First-principles data

ordered Hf₀.₅Zr₀.₅O₂ (space group Cmmm), Bi atom occupying a Hf lattice site | DD-RSH-CAM | nearest-neighbor Bi-O distance (charge state +1) 2.07 Å | distance of the Bi atom from the lattice site, charge +1 0.00 Å | nearest-neighbor Bi-O distance (charge state -1) 2.26 Å | distance of the Bi atom from the lattice site, charge -1 0.00 Å
Rh(111) with adsorbed CH₃C(C)OH | rev-vdW-DF2 | shortest interfacial C–Rh bond, adsorbate C to surface Rh 1.97 Å | d_max(C-C) within the adsorbate 1.49 Å | carbon–hydrogen bond length in the adsorbate 1.10 Å | carbon–oxygen bond length in the adsorbate 1.34 Å | oxygen–hydrogen bond length in the adsorbate 0.99 Å
gaseous borazine | binary-encounter-Bethe (BEB) theory on Hartree-Fock orbitals with an ωB97M-V threshold (remark: not checked against measurements) | Maxwellian electron-impact ionization rate coefficient at T_e = 2 eV 2.2e-16 m³/s | Maxwellian electron-impact ionization rate coefficient at T_e = 3 eV 2e-15 m³/s | Maxwellian electron-impact ionization rate coefficient at T_e = 5 eV 1.4e-14 m³/s | Maxwellian electron-impact ionization rate coefficient at T_e = 10 eV 7.7e-14 m³/s
o-HfO₂ (space group Pca2₁), Ta atom occupying a Hf lattice site, minimum-energy configuration at every charge state | HSE06 (remark: not checked against measurements) | acceptor level (0/-) above E_v 5.16 eV | pressure coefficient of ε(0/-1) − E_V 20 meV/GPa | pressure coefficient of E_C − ε(0/-1) -12 meV/GPa
AlZr (space group Cmcm), random substitution of aluminum by zirconium, Al-site fraction 12%, overall site fraction 6.2/100, no phonons, direction-averaged | r²SCAN + Kubo-Greenwood on PBEsol geometries (remark: not checked against measurements) | ρ_0 135 μΩ-cm | ratio of residual resistivity ρ_0 to defect content 22 μΩ cm per % of sites
CO adsorbed on Ru(10-11) | r²SCAN+rVV10//rev-vdW-DF2 (remark: the same calculation in rev-vdW-DF2 missed its lab check) | adsorption energy, with more negative values meaning stronger binding -2.37 eV | formation energy relative to CH₄(g), H₂O(g) and H₂(g) 0.70 eV
Ir(111), with a quarter layer of O in fcc hollows (2×2), surface O atom (bonded to 3 Ir, and to Si of the adsorbate; 0.1 Å above the adsorbate-free surface's top heavy atom) beside intact adsorbed SiHCl3, coverage 0.98 per nm² | r²SCAN ΔSCF on r²SCAN+rVV10 geometries (remark: its lab check passed, but had no case like this; partly dissociated, with a bond stretched by over 18%; at best metastable, as a reacted form is lower) | binding energy E_b of the oxygen 1s level with respect to the Fermi energy after calibration to one experimental line 530.58 eV
AlMe2Cl adsorbed on amorphous Si2N2O with 1.7 NH2, 3.4 OH and 3.4 NH per nm², non-dissociative adsorption, θ = 0.85 nm⁻² | rev-vdW-DF2//r²SCAN+rVV10 (remark: not checked against measurements; one small patch, and a learned potential made the glass; the surface is metastable, as it has a lower form) | adsorption energy referenced to half a gas-phase [AlMe2Cl]2 molecule -0.79 eV
HN(CH3)2 adsorbed on Si-terminated IrSi(011) (axes b < a < c) | optB88-vdW//rev-vdW-DF2 (remark: the same calculation in rev-vdW-DF2 missed its lab check) | adsorption energy, with more negative values meaning stronger binding -1.70 eV | formation energy relative to CH₄(g), NH₃(g) and H₂(g) 0.18 eV
β-Si3N4 (space group P63/m), interstitial Mg | HSE06 (remark: a lower state may be missing; a further charge may be stable; this method missed its lab check) | q_max (stable charge states) 2 e | lowest value of q among the stable charge states 0.00 e
OH-terminated α-cristobalite SiO₂(101) bearing 4.9 single Si–OH groups per square nanometer, O atom (in C3H8ClOSi; bonded to H and Si; accepting an H bond from O, donating an H bond to O) of the adsorbed product of the step O-Si(nPr)Cl2* + H2O → O-Si(nPr)Cl(OH)* + HCl (earlier: Si(nPr)Cl3 binds at O-H and loses Cl as HCl), θ = 0.61 nm⁻² | r²SCAN+rVV10 (remark: the product may have lower forms) | d_O-H 0.97 Å | d_O-Si 1.64 Å | accepted H-bond length (H···acceptor, O donor) 1.87 Å | H···acceptor distance of the hydrogen bond donated to O 1.95 Å | vertical offset Δz from the highest non-H atom of the pre-adsorption surface 1.3 Å
Si + Hf system (two neutral atoms in free space), lowest electronic state found, relative to the separated-atom limit | scalar-relativistic Hartree-Fock (remark: not checked against measurements) | interatomic potential at 0.6 Å 784.2 eV | interatomic potential at 0.7 Å 461.1 eV | interatomic potential at 0.8 Å 290.5 eV
As + Au system (two neutral atoms in free space), lowest-energy electronic solution found, interaction potential in units of the bare nucleus–nucleus Coulomb energy | scalar-relativistic r²SCAN (remark: not checked against measurements) | Coulomb screening function at an internuclear distance of 0.35 Å 0.0835 | Coulomb screening function at an internuclear distance of 0.4 Å 0.0656 | Coulomb screening function at an internuclear distance of 0.45 Å 0.0521 | Coulomb screening function at an internuclear distance of 0.5 Å 0.0414 | Coulomb screening function at an internuclear distance of 0.6 Å 0.0260 | Coulomb screening function at an internuclear distance of 0.7 Å 0.0171
bare In₀.₅Ga₀.₅As(110) with adsorbed AlMe2Cl, non-dissociative adsorption, θ = 0.69 nm⁻² | ωB97M-V//r²SCAN+rVV10 (remark: the same calculation in r2SCAN+rVV10 missed its lab check; the alloy is an ordered stand-in) | adsorption energy referenced to half a gas-phase [AlMe2Cl]2 molecule -1.04 eV
Ti(NH₂O)(OH)(H₂O)₄²⁺ (aq), distorted pentagonal bipyramidal, singlet, ligand bound by 1 O on N and 1 amine N; ligand, in any protonation state: hydroxylamine | B3LYP-D4/C-PCM with no outer waters | largest harmonic vibrational wave number ν̃ 3813 cm⁻¹
NTi (space group Fm3̄m), stretched along [111] with all other stress components relaxed to a constant 8 GPa hydrostatic pressure, stress and strain in excess of their hydrostatic values | r2SCAN (remark: past the first instability in r2SCAN) | d(Ti–N) of the most stretched bond at tensile strain ε = 35% 2.312 Å | d(Ti–N) of the most stretched bond at tensile strain ε = 37.5% 2.332 Å | d(Ti–N) of the most stretched bond at tensile strain ε = 40% 2.352 Å | d(Ti–N) of the most stretched bond at tensile strain ε = 42.5% 2.371 Å | d(Ti–N) of the most stretched bond at tensile strain ε = 45% 2.390 Å | d(Ti–N) of the most stretched bond at tensile strain ε = 47.5% 2.405 Å
Hf₀.₅Zr₀.₅O₂ in the polar orthorhombic Pca2_1 structure with Y replacing 6.25% and Ga replacing 6.25% of the cations, charge-balanced by vacancies on 3.12% of the O sites, zero stress, single Hf₁₄Zr₁₄Y₂Ga₂O₆₂ SQS, homogeneous polarization switching via the tetragonal phase | r²SCAN+rVV10 (remark: not checked against measurements; the tetragonal structure is distorted) | polarization switching barrier 44.6 meV per formula unit | ΔE between final and initial polarization states, E_final − E_initial, with dopants kept on their original sites 42.1 meV per formula unit | c-axis spontaneous polarization, half the polarization change on switching 39.5 μC/cm²
ZnInGaO4 (space group R3m), P on O's site, ordered model, (3 Ga + 1 Zn)-coordinated O site, charge +1, P relaxed off the site, no free-carrier scattering, 1e20 defects/cm³, averaged over directions | PBEsol (partly with r²SCAN force constants) + T-matrix and Boltzmann transport (remark: the same calculation in r2SCAN missed its lab check on dopants that give free carriers; the real, disordered material conducts heat much less well) | lattice thermal conductivity at 300 K with defect scattering from the mass difference only 23.1 W/m·K
N in place of O at the 180° domain wall on (010) in polar orthorhombic (Pca21) ZrO2, with the tetragonal pattern reversed and the polar layers in register, which is locally Pbca, charge -1, defect at (0.25, 0.75, 0.25) of the non-polar parent's cell, 3-fold O site, one defect per 54 Å² of wall | r²SCAN+rVV10 (remark: not checked against measurements; uncorrected for its images' field, which can attract the wall) | defect binding energy at the domain wall, where positive values favour binding 0.050 eV | magnitude of the energy change of the defect from one domain to the other 0.001 eV
Mg + Br system (two neutral atoms in free space), lowest electronic state found, relative to the separated-atom limit | scalar-relativistic LDA (remark: not checked against measurements) | interatomic potential at 2 Å -2.358 eV | interatomic potential at 2.2 Å -3.115 eV
amorphous mixed oxide of indium, gallium and zinc in the atomic proportions 2:2:1, O atom (bonded to 1 In, 1 Ga and 2 Zn; 2.92 Å from the defect) at interstitial H (charge +1; as a hydroxyl; nearest metals Ga at 2.5 Å, Zn at 2.6 Å, In at 2.8 Å, In at 2.8 Å and In at 3.0 Å) | r2SCAN (remark: not checked against measurements; a learned potential made the glass; without the cell's charged background, about 0.2 eV higher per unit of positive charge; with the core hole its sign may differ) | initial-state oxygen 1s core-electron binding energy minus its mean value in the film without defects 0.22 eV | defect-induced initial-state shift in the O 1s binding energy of the same atom 0.09 eV
the gas-phase dissociation Hf(OMe)4(PH3) → Hf(OMe)4 + PH3 | PBE0-D3(BJ)//ωB97X-D3(BJ) (remark: not checked against measurements) | BDE at 0 K 0.11 eV
reaction Ti(N(CH3)2)4* → Ti(CH3NCH2)(N(CH3)2)3* + H* on Si-terminated C54-TiSi2(111) precovered with 17.6 Ti per nm², supercell area of 1.82 nm² | rev-vdW-DF2 (remark: this method missed its lab check on clean surfaces' barriers; the program warned about an electronic state; the barrier may be too high, as the path starts above the reactants' lowest state) | intrinsic activation energy of the surface step, from the adsorbed reactant 0.43 eV
wurtzite AlN alloyed with Y at 16.7% of the cation sites, (0001) thin film under -2% biaxial strain, one quasirandom Al₄₀Y₈N₄₈ supercell | r2SCAN (remark: not checked against measurements) | open-circuit LA velocity along c, v_L^D 9.55 km/s